monoclinic MoZr3C2N2 [Cm, monoclinic], (010) surface plane, 4.8 Å film by r2SCAN -> calculated band-gap energy 0.00 eV
Fe2Si3Ge5As3P5 [P1] by r2SCAN -> formation enthalpy -0.12 eV atom⁻¹
tetragonal Pd3V2 [I4/mmm, tetragonal] by r²SCAN+D3(BJ)-ATM (remark: doubtful: it includes the strain energy of another functional's geometry) -> formation enthalpy -0.22 eV atom⁻¹
orthorhombic CsIO3 [Pmn2_1, orthorhombic], substitutional nitrogen on the oxygen site (NO) (5-fold site), 1 in 18 by SevenNet-l3i5 (machine-learned potential) -> substitution energy E_sub 4.55 eV